Relaxed structures from a DFT study of Hf at the coincidence interface of Ru(0001) with β-Si3N4(0001)

They can include metastable forms and reference structures, such as a clean host or a free molecule. Learned potentials proposed many of the starting structures, and made any amorphous part.

A periodic cell (HfN96Ru149Si72), relaxed in r2SCAN with the first 67 atoms held:
318
Lattice="13.5215 0 0 -6.7608 11.71 0 0 0 24.551" pbc="T T T"
Ru 2.24 0.791 0.638
Ru 4.955 5.45 0.638
Ru -3.128 5.488 0.618
Ru -0.438 5.472 0.638
Ru 6.314 7.772 0.618
Ru -3.189 10.163 0.618
Ru 4.944 0.763 0.735
Ru -0.457 0.888 0.662
Ru -1.814 3.144 0.735
Ru 6.22 3.066 0.662
Ru 9.002 3.11 0.68
Ru 7.588 5.405 0.707
Ru -1.715 7.775 0.707
Ru 0.995 7.759 0.662
Ru 3.627 7.806 0.735
Ru -0.434 10.147 0.68
Ru -5.877 10.243 0.707
Ru 4.95 10.166 0.68
Ru 7.614 0.785 0.839
Ru 10.392 0.82 0.839
Ru 3.578 3.05 0.823
Ru 0.849 3.183 0.823
Ru 2.329 5.48 0.823
Ru -4.508 7.808 0.788
Ru 2.273 10.108 0.839
N 11.282 1.07 21.818
N 2.063 1.39 21.819
N 6.953 1.432 21.818
N 4.525 4.998 21.819
N 0.169 5.326 21.819
N 8.827 5.316 21.804
N -2.257 8.893 21.804
N 2.044 9.211 21.818
N 6.948 9.215 21.804
Si 9.543 3.704 21.879
Si -1.563 5.524 21.944
Si 5.563 6.399 21.944
Si 5.194 9.401 21.879
Si -1.219 10.318 21.879
Si -4.003 11.5 21.944
N 4.497 0.027 22.009
Si 5.221 1.648 21.953
Si -1.186 2.462 21.953
N -2.228 3.9 22.009
Si 2.723 7.603 21.953
N 4.488 7.787 22.009
N 9.013 0.001 23.216
Si 10.805 0.17 23.215
Si 7.971 1.469 23.215
N 8.974 2.833 23.203
N 2.252 3.904 23.213
Si 8.375 6.158 23.232
N -4.508 7.808 23.184
Si -2.761 8.08 23.232
Si 7.904 9.185 23.232
Si 1.502 10.075 23.215
N -0.181 10.261 23.203
N 4.724 10.329 23.203
Si 1.597 2.174 23.281
Si 4.079 4.202 23.281
Si 1.082 5.337 23.281
N -0.166 2.264 23.372
N 4.882 2.631 23.372
N -2.109 6.414 23.38
N 6.606 6.427 23.38
N 2.041 6.818 23.372
N -4.501 10.583 23.38
Ru 10.339 3.922 2.735
Ru 4.986 8.605 2.735
Ru -1.803 10.904 2.736
Ru 0.914 1.546 2.776
Ru 3.597 1.512 2.804
Ru 6.291 1.573 2.787
Ru 11.735 1.582 2.787
Ru -0.494 3.944 2.804
Ru 2.253 3.908 2.817
Ru 4.969 3.929 2.777
Ru 7.652 3.893 2.759
Ru -1.826 6.241 2.84
Ru 0.878 6.25 2.779
Ru 9.012 6.207 2.769
Ru 3.657 6.269 2.806
Ru 6.315 6.275 2.836
Ru -3.114 8.613 2.755
Ru -0.434 8.589 2.764
Ru 2.258 8.571 2.785
Ru 7.625 8.618 2.754
Ru -4.487 10.921 2.84
Ru 6.3 10.951 2.761
Ru 8.994 1.589 2.864
Ru 0.895 10.905 2.862
Ru 3.633 10.944 2.861
Ru -0.454 0.792 4.919
Ru 2.249 0.785 4.903
Ru 4.96 0.78 4.931
Ru 7.646 0.785 4.931
Ru 10.367 0.803 4.93
Ru 0.885 3.125 4.921
Ru 3.617 3.123 4.922
Ru 6.308 3.126 4.922
Ru 11.708 3.128 4.931
Ru 9.013 3.152 4.932
Ru -0.453 5.476 4.906
Ru 2.251 5.485 4.921
Ru 4.959 5.47 4.905
Ru 7.664 5.466 4.903
Ru 10.353 5.463 4.918
Ru -4.509 7.815 4.902
Ru -1.803 7.823 4.915
Ru 0.9 7.813 4.926
Ru 3.609 7.824 4.93
Ru 6.303 7.828 4.925
Ru -0.471 10.146 4.923
Ru 2.26 10.143 4.932
Ru 4.973 10.142 4.919
Ru -3.142 10.157 4.915
Ru 7.648 10.161 4.9
Ru 2.255 3.917 7.038
Ru -3.16 8.603 7.033
Ru 7.666 8.594 7.036
Ru 0.901 1.58 7.083
Ru 3.609 1.594 7.085
Ru 6.314 1.595 7.087
Ru 9.019 1.579 7.093
Ru 11.735 1.563 7.084
Ru -0.436 3.9 7.092
Ru 4.957 3.907 7.081
Ru 7.674 3.913 7.051
Ru 10.372 3.897 7.056
Ru -1.797 6.268 7.073
Ru 0.91 6.258 7.085
Ru 3.584 6.254 7.082
Ru 6.308 6.261 7.059
Ru 9.019 6.271 7.059
Ru -0.456 8.606 7.076
Ru 2.234 8.593 7.087
Ru 4.94 8.602 7.074
Ru -4.513 10.943 7.074
Ru 0.899 10.943 7.085
Ru 3.601 10.938 7.083
Ru 6.301 10.94 7.056
Ru -1.788 10.957 7.067
Ru -0.422 5.462 9.146
Ru 4.927 5.451 9.133
Ru 7.72 5.469 9.133
Ru 10.342 5.475 9.141
Ru 6.32 7.836 9.146
Ru 7.621 10.128 9.137
Ru -3.147 10.165 9.135
Ru -0.43 0.771 9.234
Ru 2.249 0.818 9.155
Ru 7.662 0.804 9.209
Ru 10.375 0.783 9.205
Ru 4.964 0.869 9.204
Ru -1.746 3.1 9.196
Ru 9.016 3.145 9.217
Ru 6.331 3.174 9.243
Ru -4.513 7.834 9.18
Ru 0.862 7.816 9.246
Ru 3.541 7.788 9.207
Ru -1.841 7.871 9.165
Ru -0.443 10.167 9.21
Ru 2.239 10.156 9.216
Ru 4.944 10.169 9.201
Ru 0.905 3.104 9.258
Ru 3.636 3.15 9.258
Ru 2.227 5.496 9.259
Ru -1.821 6.273 11.11
Ru 6.324 6.272 11.076
Ru -4.516 10.89 11.102
Ru 10.502 3.877 11.232
Ru 4.893 8.496 11.221
Ru -1.861 11.071 11.22
Ru 11.722 1.432 11.272
Ru 9.041 1.538 11.257
Ru 6.43 1.646 11.284
Ru 2.262 3.915 11.253
Ru 4.976 4.002 11.348
Ru 7.702 3.972 11.315
Ru -0.54 8.562 11.33
Ru -3.089 8.704 11.309
Ru 2.136 8.669 11.287
Ru 7.567 8.658 11.297
Ru 3.546 10.95 11.257
Ru 6.368 10.905 11.301
Ru 0.935 10.991 11.264
Ru 0.972 1.523 11.357
Ru 3.559 1.669 11.383
Ru -0.345 3.915 11.373
Ru 0.824 6.229 11.355
Ru 3.554 6.175 11.375
Hf 9.03 6.34 11.678
N 2.11 1.379 13.221
N 4.536 5.02 13.228
N 0.158 5.287 13.219
N -2.147 8.774 13.23
N 7.017 9.35 13.237
N 11.332 1.184 13.318
N 6.83 1.386 13.327
Si 5.119 1.549 13.33
Si -1.189 2.581 13.325
Si 9.401 3.661 13.339
Si -1.582 5.563 13.283
Si 5.669 6.367 13.285
Si 2.882 7.534 13.33
N 2.164 9.092 13.325
Si 5.313 9.513 13.315
Si -1.139 10.166 13.306
Si -4.037 11.438 13.279
N 11.164 3.938 13.374
N 8.694 5.214 13.4
N 4.654 7.859 13.359
N -2.242 11.564 13.357
N 2.265 3.895 14.518
N 9.026 7.765 14.546
N 2.262 11.686 14.549
Si 10.775 0.238 14.623
Si 7.926 1.363 14.638
Si 1.583 2.284 14.619
Si 4.002 4.109 14.62
Si 1.21 5.29 14.616
Si -2.73 7.957 14.639
Si 8.006 9.225 14.639
Si 1.608 10.045 14.626
N -0.161 2.503 14.725
N 4.677 2.484 14.729
N 8.966 2.778 14.745
Si 8.281 6.163 14.749
N -2.029 6.376 14.749
N 2.28 6.686 14.725
N -0.148 10.216 14.708
N 4.753 10.347 14.707
N -4.498 10.628 14.743
N 6.565 6.368 14.775
N 11.279 1.041 16.111
N 2.032 1.419 16.098
N 6.976 1.406 16.122
Si 5.227 1.613 16.145
Si -1.195 2.458 16.14
Si 9.514 3.68 16.145
N 11.275 3.879 16.121
N 4.514 4.93 16.105
N 0.236 5.328 16.097
Si -1.524 5.495 16.149
Si 2.748 7.601 16.145
N 4.504 7.805 16.118
N -2.241 8.833 16.091
N 2.043 9.214 16.116
N 6.996 9.229 16.092
Si 5.233 9.423 16.118
Si -1.195 10.264 16.116
Si -3.996 11.518 16.143
N -2.237 11.7 16.111
N 8.792 5.3 16.168
Si 5.535 6.371 16.16
Si 10.778 0.184 17.537
Si 7.971 1.409 17.547
Si 1.544 2.277 17.538
N 2.257 3.892 17.523
Si 4.013 4.082 17.542
Si 1.216 5.32 17.54
N 9.018 7.796 17.519
Si -2.743 7.982 17.53
Si 7.979 9.229 17.532
Si 1.546 10.08 17.538
N 2.259 11.697 17.53
N -0.214 2.448 17.581
N 4.745 2.475 17.583
N 9.005 2.844 17.577
Si 8.296 6.181 17.573
N -2.008 6.372 17.579
N 6.534 6.356 17.595
N 2.243 6.758 17.584
N -0.216 10.251 17.554
N 4.753 10.283 17.553
N -4.514 10.669 17.578
N 11.291 1.029 18.979
N 2.02 1.416 18.984
N 6.982 1.441 18.986
Si 5.223 1.613 19.029
Si -1.205 2.469 19.025
Si 9.517 3.705 19.003
N -2.248 3.899 19.033
N 4.52 4.934 18.986
N 0.226 5.341 18.983
N 8.778 5.316 18.997
Si -1.534 5.513 19.026
Si 5.545 6.374 19.032
Si 2.747 7.609 19.028
N 4.505 7.8 19.034
N -2.238 8.836 18.966
N 2.014 9.217 18.983
N 6.987 9.248 18.969
Si 5.223 9.415 18.991
Si -1.211 10.279 18.989
Si -4.009 11.517 19.023
N -2.254 11.706 19.029
Si 10.778 0.179 20.408
Si 7.977 1.431 20.412
Si 1.539 2.283 20.417
N 9.02 2.859 20.428
N 2.253 3.9 20.443
Si 4.011 4.091 20.421
Si 1.21 5.328 20.42
Si 8.295 6.196 20.41
N -4.507 7.807 20.419
Si -2.752 7.991 20.398
Si 7.976 9.234 20.399
Si 1.529 10.09 20.407
N -0.23 10.277 20.419
N 4.734 10.272 20.418
N 2.255 11.706 20.439
N -0.216 2.459 20.47
N 4.736 2.483 20.47
N -2.028 6.38 20.466
N 6.539 6.374 20.472
N 2.24 6.76 20.473
N -4.511 10.664 20.467

A periodic cell (HfN96Ru149Si72), relaxed in r2SCAN with the first 67 atoms held:
318
Lattice="13.5215 0 0 -6.7608 11.71 0 0 0 24.551" pbc="T T T"
Ru 2.24 0.791 0.638
Ru 4.955 5.45 0.638
Ru -3.128 5.488 0.618
Ru -0.438 5.472 0.638
Ru 6.314 7.772 0.618
Ru -3.189 10.163 0.618
Ru 4.944 0.763 0.735
Ru -0.457 0.888 0.662
Ru -1.814 3.144 0.735
Ru 6.22 3.066 0.662
Ru 9.002 3.11 0.68
Ru 7.588 5.405 0.707
Ru -1.715 7.775 0.707
Ru 0.995 7.759 0.662
Ru 3.627 7.806 0.735
Ru -0.434 10.147 0.68
Ru -5.877 10.243 0.707
Ru 4.95 10.166 0.68
Ru 7.614 0.785 0.839
Ru 10.392 0.82 0.839
Ru 3.578 3.05 0.823
Ru 0.849 3.183 0.823
Ru 2.329 5.48 0.823
Ru -4.508 7.808 0.788
Ru 2.273 10.108 0.839
N 11.282 1.07 21.818
N 2.063 1.39 21.819
N 6.953 1.432 21.818
N 4.525 4.998 21.819
N 0.169 5.326 21.819
N 8.827 5.316 21.804
N -2.257 8.893 21.804
N 2.044 9.211 21.818
N 6.948 9.215 21.804
Si 9.543 3.704 21.879
Si -1.563 5.524 21.944
Si 5.563 6.399 21.944
Si 5.194 9.401 21.879
Si -1.219 10.318 21.879
Si -4.003 11.5 21.944
N 4.497 0.027 22.009
Si 5.221 1.648 21.953
Si -1.186 2.462 21.953
N -2.228 3.9 22.009
Si 2.723 7.603 21.953
N 4.488 7.787 22.009
N 9.013 0.001 23.216
Si 10.805 0.17 23.215
Si 7.971 1.469 23.215
N 8.974 2.833 23.203
N 2.252 3.904 23.213
Si 8.375 6.158 23.232
N -4.508 7.808 23.184
Si -2.761 8.08 23.232
Si 7.904 9.185 23.232
Si 1.502 10.075 23.215
N -0.181 10.261 23.203
N 4.724 10.329 23.203
Si 1.597 2.174 23.281
Si 4.079 4.202 23.281
Si 1.082 5.337 23.281
N -0.166 2.264 23.372
N 4.882 2.631 23.372
N -2.109 6.414 23.38
N 6.606 6.427 23.38
N 2.041 6.818 23.372
N -4.501 10.583 23.38
Ru 10.344 3.92 2.737
Ru 4.989 8.602 2.735
Ru -1.8 10.9 2.734
Ru 0.918 1.541 2.79
Ru 3.598 1.509 2.8
Ru 6.292 1.57 2.787
Ru 11.738 1.578 2.784
Ru -0.491 3.94 2.802
Ru 2.259 3.905 2.819
Ru 4.97 3.925 2.78
Ru 7.654 3.89 2.762
Ru -1.823 6.234 2.842
Ru 0.881 6.245 2.776
Ru 9.015 6.202 2.757
Ru 3.661 6.264 2.806
Ru 6.317 6.27 2.84
Ru -3.113 8.606 2.754
Ru -0.428 8.587 2.76
Ru 2.262 8.566 2.784
Ru 7.628 8.614 2.756
Ru -4.485 10.916 2.837
Ru 6.304 10.946 2.762
Ru 8.997 1.583 2.862
Ru 0.899 10.902 2.86
Ru 3.638 10.939 2.859
Ru -0.448 0.78 4.924
Ru 2.254 0.773 4.91
Ru 4.969 0.77 4.93
Ru 7.653 0.777 4.928
Ru 10.373 0.793 4.928
Ru 0.892 3.114 4.916
Ru 3.623 3.114 4.928
Ru 6.317 3.12 4.921
Ru 9.021 3.143 4.922
Ru 11.714 3.119 4.941
Ru -0.449 5.468 4.904
Ru 2.26 5.481 4.924
Ru 4.969 5.462 4.908
Ru 7.671 5.455 4.905
Ru 10.362 5.45 4.921
Ru -4.504 7.805 4.904
Ru -1.795 7.812 4.896
Ru 0.908 7.804 4.921
Ru 3.615 7.816 4.93
Ru 6.311 7.817 4.918
Ru -3.135 10.14 4.906
Ru -0.466 10.14 4.918
Ru 2.269 10.135 4.927
Ru 4.976 10.132 4.921
Ru 7.654 10.148 4.91
Ru 2.269 3.902 7.031
Ru 9.029 6.259 7.044
Ru -3.158 8.578 7.039
Ru 0.913 1.566 7.106
Ru 3.625 1.584 7.068
Ru 6.33 1.583 7.084
Ru 9.031 1.562 7.088
Ru 11.738 1.558 7.075
Ru -0.438 3.892 7.077
Ru 4.966 3.899 7.089
Ru 7.683 3.9 7.068
Ru 10.387 3.882 7.079
Ru 0.917 6.243 7.085
Ru 3.601 6.24 7.086
Ru 6.33 6.239 7.078
Ru -1.791 6.251 7.075
Ru -0.444 8.593 7.057
Ru 2.246 8.577 7.081
Ru 4.955 8.584 7.068
Ru 7.682 8.576 7.052
Ru -4.503 10.914 7.062
Ru -1.785 10.939 7.058
Ru 0.909 10.934 7.076
Ru 3.616 10.926 7.086
Ru 6.314 10.915 7.056
Ru 2.275 0.782 9.142
Ru -3.156 5.466 9.148
Ru -1.813 7.855 9.146
Ru -3.136 10.122 9.126
Ru -0.42 0.736 9.202
Ru 4.983 0.843 9.196
Ru 7.683 0.789 9.21
Ru 10.388 0.769 9.216
Ru -1.714 3.071 9.231
Ru 0.916 3.103 9.211
Ru 3.637 3.134 9.248
Ru 9.029 3.106 9.215
Ru 6.346 3.159 9.245
Ru -0.417 5.45 9.152
Ru 2.237 5.486 9.247
Ru 4.954 5.45 9.157
Ru 7.738 5.452 9.153
Ru -4.491 7.801 9.23
Ru 0.873 7.801 9.237
Ru 3.552 7.776 9.205
Ru 6.336 7.807 9.151
Ru 2.249 10.142 9.202
Ru 4.949 10.142 9.204
Ru 7.638 10.102 9.158
Ru -0.435 10.154 9.195
Ru -1.821 6.272 11.105
Ru 6.375 6.253 11.115
Ru -4.489 10.81 11.129
Ru 2.288 3.933 11.237
Ru 10.503 3.911 11.224
Ru 4.91 8.452 11.213
Ru -1.86 11.022 11.201
Ru 11.715 1.416 11.308
Ru 9.044 1.497 11.269
Ru 3.691 1.637 11.281
Ru 6.449 1.633 11.28
Ru 7.707 3.999 11.335
Ru 0.843 6.222 11.346
Ru 9.054 6.185 11.304
Ru -3.096 8.626 11.302
Ru -0.53 8.564 11.307
Ru 2.134 8.648 11.277
Ru 7.619 8.578 11.314
Ru 6.345 10.781 11.327
Ru 3.564 10.926 11.255
Ru 0.945 10.96 11.253
Ru -0.33 3.912 11.424
Ru 4.968 3.984 11.355
Ru 3.562 6.169 11.362
Hf 0.974 1.464 11.589
N 4.498 5.034 13.224
N 0.145 5.303 13.22
N 8.651 5.3 13.222
N -2.167 8.788 13.234
N 6.986 9.385 13.222
N 11.278 1.252 13.345
N 6.82 1.4 13.324
Si 5.116 1.58 13.333
Si 9.36 3.738 13.314
Si -1.592 5.614 13.288
Si 5.619 6.39 13.281
Si 2.853 7.567 13.324
N 2.15 9.135 13.318
Si 5.272 9.549 13.315
Si -1.165 10.18 13.308
Si -4.049 11.464 13.302
N -2.258 11.594 13.338
N 2.089 1.386 13.373
Si -1.253 2.656 13.369
N 11.115 4.012 13.374
N 4.623 7.891 13.354
N 9.005 0.012 14.56
Si 10.753 0.272 14.64
Si 7.912 1.401 14.632
N 2.244 3.919 14.558
Si 3.981 4.129 14.627
Si 1.192 5.315 14.624
Si 8.265 6.218 14.638
N 8.999 7.818 14.577
Si -2.768 7.991 14.644
Si 7.983 9.259 14.639
Si 1.589 10.079 14.626
Si 1.558 2.317 14.71
N 4.669 2.511 14.731
N 8.922 2.845 14.713
N 6.543 6.393 14.746
N 2.257 6.716 14.72
N -0.168 10.241 14.705
N 4.734 10.381 14.716
N -0.196 2.541 14.759
N -2.052 6.412 14.751
N -4.51 10.648 14.761
N 4.509 0.015 16.111
N 11.256 1.068 16.13
N 6.964 1.433 16.118
Si 5.215 1.635 16.146
Si 9.485 3.724 16.122
N 11.25 3.909 16.124
N 4.5 4.953 16.105
N 8.771 5.341 16.09
N 0.217 5.356 16.101
Si -1.545 5.523 16.148
Si 5.527 6.394 16.147
Si 2.735 7.626 16.141
N 4.49 7.828 16.112
N -2.255 8.858 16.097
N 2.03 9.24 16.113
N 6.974 9.259 16.093
Si 5.216 9.448 16.122
Si -1.211 10.286 16.118
N 2.011 1.437 16.156
Si -1.224 2.486 16.17
Si -4.011 11.537 16.159
N 9.005 0.007 17.536
Si 10.762 0.2 17.549
Si 7.96 1.432 17.541
N 2.243 3.913 17.538
Si 4.002 4.102 17.544
Si 1.203 5.341 17.541
Si 8.288 6.201 17.529
N 9.007 7.815 17.52
Si -2.757 8.004 17.532
Si 7.966 9.243 17.53
Si 1.534 10.099 17.539
Si 1.527 2.298 17.578
N -0.231 2.472 17.603
N 4.734 2.494 17.586
N 8.986 2.875 17.556
N -2.024 6.391 17.583
N 6.526 6.372 17.579
N 2.232 6.777 17.579
N -0.228 10.27 17.554
N 4.737 10.301 17.561
N -4.524 10.681 17.589
N 4.5 0.009 19.031
N 11.279 1.042 18.99
N 2.011 1.426 19.006
N 6.975 1.456 18.984
Si 5.215 1.626 19.029
Si -1.219 2.483 19.041
Si 9.505 3.721 18.991
N 11.262 3.912 19.036
N 4.515 4.946 18.987
N 8.769 5.332 18.966
N 0.216 5.358 18.986
Si -1.544 5.527 19.025
Si 5.543 6.384 19.025
Si 2.742 7.621 19.025
N 4.501 7.809 19.03
N -2.245 8.848 18.971
N 2.008 9.229 18.98
N 6.978 9.258 18.97
Si 5.216 9.425 18.992
Si -1.218 10.291 18.991
Si -4.016 11.526 19.031
N 9.01 0.002 20.442
Si 10.772 0.182 20.412
Si 7.973 1.439 20.408
Si 1.535 2.292 20.431
N 9.014 2.869 20.42
N 2.249 3.909 20.447
Si 4.008 4.097 20.42
Si 1.206 5.336 20.418
Si 8.294 6.197 20.398
N 9.011 7.809 20.418
Si -2.756 7.996 20.399
Si 7.973 9.236 20.398
Si 1.525 10.095 20.409
N -0.234 10.284 20.419
N 4.729 10.276 20.422
N -0.22 2.469 20.477
N 4.733 2.489 20.473
N -2.033 6.386 20.47
N 6.538 6.377 20.467
N 2.237 6.767 20.469
N -4.514 10.666 20.471

A periodic cell (HfN96Ru149Si72), relaxed in r2SCAN with the first 67 atoms held:
318
Lattice="13.5215 0 0 -6.7608 11.71 0 0 0 24.551" pbc="T T T"
Ru 2.24 0.791 0.638
Ru 4.955 5.45 0.638
Ru -3.128 5.488 0.618
Ru -0.438 5.472 0.638
Ru 6.314 7.772 0.618
Ru -3.189 10.163 0.618
Ru 4.944 0.763 0.735
Ru -0.457 0.888 0.662
Ru -1.814 3.144 0.735
Ru 6.22 3.066 0.662
Ru 9.002 3.11 0.68
Ru 7.588 5.405 0.707
Ru -1.715 7.775 0.707
Ru 0.995 7.759 0.662
Ru 3.627 7.806 0.735
Ru -0.434 10.147 0.68
Ru -5.877 10.243 0.707
Ru 4.95 10.166 0.68
Ru 7.614 0.785 0.839
Ru 10.392 0.82 0.839
Ru 3.578 3.05 0.823
Ru 0.849 3.183 0.823
Ru 2.329 5.48 0.823
Ru -4.508 7.808 0.788
Ru 2.273 10.108 0.839
N 11.282 1.07 21.818
N 2.063 1.39 21.819
N 6.953 1.432 21.818
N 4.525 4.998 21.819
N 0.169 5.326 21.819
N 8.827 5.316 21.804
N -2.257 8.893 21.804
N 2.044 9.211 21.818
N 6.948 9.215 21.804
Si 9.543 3.704 21.879
Si -1.563 5.524 21.944
Si 5.563 6.399 21.944
Si 5.194 9.401 21.879
Si -1.219 10.318 21.879
Si -4.003 11.5 21.944
N 4.497 0.027 22.009
Si 5.221 1.648 21.953
Si -1.186 2.462 21.953
N -2.228 3.9 22.009
Si 2.723 7.603 21.953
N 4.488 7.787 22.009
N 9.013 0.001 23.216
Si 10.805 0.17 23.215
Si 7.971 1.469 23.215
N 8.974 2.833 23.203
N 2.252 3.904 23.213
Si 8.375 6.158 23.232
N -4.508 7.808 23.184
Si -2.761 8.08 23.232
Si 7.904 9.185 23.232
Si 1.502 10.075 23.215
N -0.181 10.261 23.203
N 4.724 10.329 23.203
Si 1.597 2.174 23.281
Si 4.079 4.202 23.281
Si 1.082 5.337 23.281
N -0.166 2.264 23.372
N 4.882 2.631 23.372
N -2.109 6.414 23.38
N 6.606 6.427 23.38
N 2.041 6.818 23.372
N -4.501 10.583 23.38
Ru 10.336 3.919 2.736
Ru 4.98 8.599 2.734
Ru -1.81 10.895 2.736
Ru 0.908 1.538 2.778
Ru 3.588 1.502 2.801
Ru 6.284 1.564 2.785
Ru 11.73 1.575 2.787
Ru -0.501 3.935 2.807
Ru 2.247 3.902 2.818
Ru 4.961 3.921 2.779
Ru 7.643 3.885 2.771
Ru -1.837 6.229 2.847
Ru 0.869 6.241 2.778
Ru 9.007 6.198 2.756
Ru 3.652 6.26 2.808
Ru 6.304 6.267 2.839
Ru -3.123 8.602 2.758
Ru -0.438 8.583 2.762
Ru 2.252 8.563 2.784
Ru 7.62 8.608 2.756
Ru -4.495 10.91 2.841
Ru 6.296 10.942 2.761
Ru 8.987 1.578 2.86
Ru 0.887 10.898 2.861
Ru 3.628 10.935 2.86
Ru 2.234 0.767 4.904
Ru 4.943 0.758 4.931
Ru 7.632 0.77 4.936
Ru 10.359 0.782 4.927
Ru 13.052 0.773 4.921
Ru 0.87 3.105 4.92
Ru 3.597 3.104 4.922
Ru 6.293 3.111 4.92
Ru 8.997 3.135 4.918
Ru 11.692 3.114 4.935
Ru 7.648 5.444 4.905
Ru 10.339 5.443 4.934
Ru -0.47 5.462 4.912
Ru 2.237 5.471 4.92
Ru 4.947 5.453 4.917
Ru -1.817 7.805 4.904
Ru 0.888 7.796 4.924
Ru 3.596 7.807 4.931
Ru 6.29 7.813 4.919
Ru 8.998 7.795 4.909
Ru -3.16 10.133 4.919
Ru -0.485 10.129 4.92
Ru 2.25 10.126 4.926
Ru 4.961 10.126 4.919
Ru 7.638 10.137 4.905
Ru 2.228 3.896 7.037
Ru 8.995 6.239 7.043
Ru -3.192 8.564 7.049
Ru 9.003 1.546 7.075
Ru 11.714 1.531 7.087
Ru 0.875 1.55 7.087
Ru 3.579 1.567 7.079
Ru 6.291 1.557 7.073
Ru -0.461 3.877 7.089
Ru 4.92 3.888 7.074
Ru 7.646 3.883 7.08
Ru 10.352 3.874 7.068
Ru -1.834 6.236 7.093
Ru 0.887 6.232 7.083
Ru 3.567 6.227 7.092
Ru 6.29 6.23 7.068
Ru -0.476 8.576 7.062
Ru 2.216 8.561 7.084
Ru 4.918 8.579 7.067
Ru 7.658 8.56 7.051
Ru -4.537 10.914 7.077
Ru -1.821 10.918 7.066
Ru 0.875 10.912 7.074
Ru 3.587 10.912 7.082
Ru 6.284 10.913 7.067
Ru 6.295 7.815 9.132
Ru 10.351 0.747 9.21
Ru 2.22 0.786 9.16
Ru 4.909 0.811 9.171
Ru 7.654 0.754 9.179
Ru 3.586 3.114 9.244
Ru 8.972 3.093 9.205
Ru 11.738 3.07 9.21
Ru 6.283 3.156 9.197
Ru -0.456 5.446 9.153
Ru 4.905 5.422 9.159
Ru 7.688 5.405 9.159
Ru 10.297 5.43 9.177
Ru -1.855 7.844 9.16
Ru 0.835 7.787 9.238
Ru 3.521 7.761 9.209
Ru 8.981 7.776 9.246
Ru -3.188 10.112 9.154
Ru -0.469 10.131 9.199
Ru 2.214 10.121 9.193
Ru 4.927 10.137 9.207
Ru 7.603 10.086 9.158
Ru 13.062 0.732 9.254
Ru 0.872 3.075 9.252
Ru 2.199 5.469 9.257
Ru -1.87 6.255 11.111
Ru 6.31 6.265 11.088
Ru -4.531 10.883 11.131
Ru 8.997 1.453 11.236
Ru 6.366 1.57 11.174
Ru 4.877 8.472 11.221
Ru 0.888 10.933 11.25
Ru -1.894 11.021 11.204
Ru 11.671 1.405 11.287
Ru -0.404 3.874 11.307
Ru 2.21 3.896 11.252
Ru 10.45 3.871 11.254
Ru 0.804 6.204 11.337
Ru 9 6.153 11.318
Ru -0.578 8.548 11.33
Ru -3.138 8.624 11.312
Ru 2.107 8.628 11.281
Ru 7.574 8.572 11.309
Ru 3.509 10.892 11.259
Ru 6.368 10.851 11.335
Ru 0.937 1.507 11.385
Ru 3.54 1.643 11.366
Ru 4.856 3.977 11.374
Ru 3.52 6.171 11.383
Hf 7.519 3.919 11.827
N 2.141 1.416 13.225
N 4.519 5.065 13.241
N 0.254 5.386 13.236
N -2.097 8.825 13.222
N 7.045 9.384 13.222
N 11.381 1.238 13.336
Si 5.185 1.707 13.277
N 6.953 1.887 13.265
Si -1.069 2.569 13.315
N 8.713 5.189 13.331
Si -1.461 5.651 13.283
Si 5.669 6.401 13.284
Si 2.915 7.591 13.335
N 2.208 9.157 13.315
Si 5.334 9.559 13.307
Si -1.078 10.223 13.288
Si -3.953 11.494 13.282
N -2.17 4.002 13.371
N 4.679 7.907 13.361
N -2.141 11.669 13.354
Si 9.652 3.749 13.473
N 9.038 0.054 14.514
Si 10.803 0.29 14.624
Si 7.988 1.488 14.614
Si 1.637 2.318 14.638
N 2.294 3.935 14.55
Si 4.018 4.157 14.64
Si 1.267 5.349 14.634
N -4.457 7.816 14.567
Si -2.7 8.005 14.628
Si 8.05 9.268 14.627
Si 1.643 10.108 14.618
N -0.102 2.523 14.746
N 4.69 2.532 14.726
Si 8.335 6.207 14.677
N -1.986 6.424 14.742
N 2.331 6.742 14.735
N -0.108 10.281 14.706
N 4.774 10.392 14.705
N -4.437 10.666 14.733
N 9.112 2.825 14.796
N 6.604 6.392 14.752
N 4.562 0.028 16.112
N 11.313 1.078 16.118
N 2.077 1.449 16.112
N 7.013 1.481 16.086
Si 5.253 1.654 16.131
Si -1.155 2.493 16.147
N -2.194 3.928 16.139
N 4.546 4.973 16.114
N 8.829 5.347 16.136
N 0.276 5.375 16.1
Si -1.479 5.545 16.147
N 4.548 7.846 16.118
N -2.203 8.871 16.088
N 2.082 9.266 16.11
N 7.03 9.278 16.077
Si 5.268 9.466 16.112
Si -1.162 10.303 16.113
Si -3.956 11.548 16.146
Si 9.571 3.741 16.195
Si 5.578 6.409 16.152
Si 2.791 7.65 16.151
N 9.043 0.024 17.518
Si 10.803 0.215 17.536
Si 7.995 1.447 17.533
Si 1.574 2.304 17.548
N 2.285 3.922 17.53
Si 4.04 4.113 17.544
Si 1.246 5.353 17.544
N -4.477 7.829 17.521
Si -2.718 8.016 17.524
Si 8.004 9.258 17.526
Si 1.572 10.114 17.538
N -0.185 2.473 17.593
N 4.771 2.504 17.576
N 9.03 2.881 17.591
Si 8.326 6.215 17.555
N -1.982 6.406 17.578
N 6.564 6.384 17.592
N 2.271 6.793 17.581
N -0.19 10.285 17.556
N 4.776 10.314 17.551
N -4.486 10.695 17.575
N 4.523 0.015 19.028
N 11.306 1.049 18.985
N 2.039 1.434 18.991
N 6.998 1.461 18.971
Si 5.237 1.632 19.021
Si -1.188 2.488 19.03
Si 9.532 3.73 19.019
N -2.232 3.919 19.039
N 4.541 4.953 18.991
N 8.797 5.341 18.988
N 0.243 5.363 18.98
Si -1.517 5.535 19.022
Si 5.565 6.394 19.028
Si 2.766 7.631 19.032
N 4.524 7.819 19.032
N -2.22 8.857 18.969
N 2.033 9.241 18.981
N 7.003 9.269 18.96
Si 5.24 9.435 18.986
Si -1.193 10.299 18.988
Si -3.992 11.534 19.026
N 9.022 0.007 20.436
Si 10.786 0.187 20.405
Si 7.981 1.439 20.408
Si 1.548 2.293 20.423
N 9.024 2.869 20.429
N 2.262 3.911 20.444
Si 4.02 4.099 20.417
Si 1.217 5.338 20.421
Si 8.304 6.207 20.408
N -4.5 7.817 20.418
Si -2.744 8.001 20.393
Si 7.982 9.242 20.398
Si 1.536 10.1 20.41
N -0.222 10.288 20.423
N 4.743 10.281 20.417
N -0.207 2.469 20.477
N 4.746 2.491 20.467
N -2.02 6.39 20.465
N 6.549 6.384 20.474
N 2.248 6.77 20.468
N -4.504 10.672 20.464
